Computed values

crystal & space group & method & result & expt. \\
\hline
tetragonal KZn11 & I41/amd & DFT (r2SCAN) & calculated density 6.53 g/cm3; E$_{hull}$ (compound itself excluded from the hull) 36 meV per atom; E$_{coh}$ per atom 1.48 eV per atom; Fermi-level density of states 0.21 per eV per atom & - \\
magnesium indium sulfide (Mg$_2$In$_2$S$_5$) & No. 156 & r2SCAN+rVV10 & calculated density 3.63 g/cm3; E$_{hull}$ (compound itself excluded from the hull) 106 meV per atom; E$_{coh}$ per atom 3.79 eV per atom & - \\
strontium iridium boride (SrIr$_3$B$_2$) & No. 191 & DFT (r2SCAN) & calculated density 13.86 g/cm3; E$_{hull}$ (compound itself excluded from the hull) 34 meV per atom; E$_{coh}$ per atom 6.50 eV per atom; Fermi-level density of states 0.16 per eV per atom & - \\
tantalum palladium sulfide (Ta$_2$Pd$_3$S$_8$) & No. 55 & r2SCAN+rVV10 & calculated density 6.01 g/cm3; E$_{hull}$ (compound itself excluded from the hull) -4 meV per atom; E$_{coh}$ per atom 5.03 eV per atom & - \\
full-Heusler Pd$_2$MnSn & - & DFT (r2SCAN) & calculated density 9.84 g/cm3; E$_{hull}$ (compound itself excluded from the hull) -5 meV per atom; E$_{coh}$ per atom 4.20 eV per atom; Fermi-level density of states 0.38 per eV per atom & - \\
intermetallic Ba$_2$Pt$_3$ & No. 64 & DFT (r2SCAN) & calculated density 11.32 g/cm3; E$_{hull}$ (compound itself excluded from the hull) -28 meV per atom; E$_{coh}$ per atom 5.11 eV per atom; Fermi-level density of states 0.26 per eV per atom & - \\
gallium niobium oxide (GaNbO$_4$) & No. 12 & DFT (r2SCAN) & calculated density 5.04 g/cm3; E$_{hull}$ (compound itself excluded from the hull) -11 meV per atom; E$_{coh}$ per atom 6.00 eV per atom & - \\
ordered Hf$_{0.5}$Ti$_{1.5}$Sb & No. 107 & DFT (r2SCAN) & calculated density 8.01 g/cm3; E$_{hull}$ (compound itself excluded from the hull) 22 meV per atom; E$_{coh}$ per atom 4.80 eV per atom; Fermi-level density of states 0.67 per eV per atom & - \\
AcNbO4 & Cmc21 & DFT (r2SCAN) & calculated density 7.47 g/cm3; E$_{hull}$ (compound itself excluded from the hull) 16 meV per atom; E$_{coh}$ per atom 6.94 eV per atom & - \\
hafnium tantalum nitride (HfTaN) & No. 164 & DFT (r2SCAN) & calculated density 14.46 g/cm3; E$_{hull}$ (compound itself excluded from the hull) 120 meV per atom; E$_{coh}$ per atom 7.53 eV per atom; Fermi-level density of states 0.37 per eV per atom & - \\
Sc4AgZn3 & P4/mmm & DFT (r2SCAN) & calculated density 5.33 g/cm3; E$_{hull}$ (compound itself excluded from the hull) 0 meV per atom; E$_{coh}$ per atom 3.30 eV per atom; Fermi-level density of states 0.73 per eV per atom & - \\
hafnium selenide (Hf$_3$Se$_4$) & No. 176 & r2SCAN+rVV10 & calculated density 8.42 g/cm3; E$_{hull}$ (compound itself excluded from the hull) 62 meV per atom; E$_{coh}$ per atom 5.80 eV per atom; Fermi-level density of states 0.20 per eV per atom & - \\
LaIr5 & P6/mmm & DFT (r2SCAN) & calculated density 17.11 g/cm3; E$_{hull}$ (compound itself excluded from the hull) 81 meV per atom; E$_{coh}$ per atom 6.90 eV per atom; Fermi-level density of states 1.24 per eV per atom & - \\
zinc manganese oxide (Zn$_2$Mn$_3$O$_8$) & No. 186 & DFT (r2SCAN) & calculated density 5.34 g/cm3; E$_{coh}$ per atom 4.63 eV per atom & Zn2Mn3O8 (ordered spinel): density 5.06 g/cm³ (X-ray density) \\
intermetallic YZrSn & No. 129 & DFT (PBEsol) & calculated density 6.54 g/cm3; E$_{hull}$ (compound itself excluded from the hull) -2 meV per atom; Fermi-level density of states 0.90 per eV per atom & - \\
nickel tin oxide (NiSnO$_3$) & No. 148 & r2SCAN+U & calculated density 6.71 g/cm3; E$_{hull}$ (compound itself excluded from the hull) 52 meV per atom & - \\
LaScNiP2 & P-3m1 & DFT (r2SCAN) & calculated density 5.30 g/cm3; E$_{hull}$ (compound itself excluded from the hull) 36 meV per atom; E$_{coh}$ per atom 5.34 eV per atom; Fermi-level density of states 0.25 per eV per atom & - \\
LiB$_6$C & No. 38 & r2SCAN+rVV10 & calculated density 2.35 g/cm3; E$_{hull}$ (compound itself excluded from the hull) -39 meV per atom; E$_{coh}$ per atom 6.17 eV per atom & - \\
Ag$_8$In$_8$OTe$_7$Se$_8$ & No. 5 & HSEsol & calculated density 6.05 g/cm3; E$_{hull}$ (compound itself excluded from the hull) 61 meV per atom & - \\
calcium rhodium arsenide (Ca$_2$Rh$_2$As) & No. 43 & r2SCAN+rVV10 & calculated density 5.86 g/cm3; E$_{hull}$ (compound itself excluded from the hull) 49 meV per atom; E$_{coh}$ per atom 4.63 eV per atom; Fermi-level density of states 0.32 per eV per atom & - \\
CuC$_{32}$N$_8$F$_{16}$ & No. 2 & DFT (r2SCAN) & calculated density 2.01 g/cm3; E$_{hull}$ (compound itself excluded from the hull) 268 meV per atom; E$_{coh}$ per atom 5.71 eV per atom & - \\
calcium magnesium zinc oxide (CaMg$_{12}$Zn$_{23}$O$_{36}$) & No. 8 & r2SCANh & calculated density 4.69 g/cm3; E$_{hull}$ (compound itself excluded from the hull) 62 meV per atom & - \\
DyAlO$_3$ perovskite & - & r2SCAN+rVV10 & calculated density 7.83 g/cm3; E$_{hull}$ (compound itself excluded from the hull) -26 meV per atom & density 7.702 g/cm³ (perovskite, from unit-cell volume) \\
barium lanthanum europium fluoride (Ba$_3$La$_8$EuF$_{32}$) & No. 1 & PBE0 & calculated density 5.88 g/cm3; E$_{hull}$ (compound itself excluded from the hull) 19 meV per atom & - \\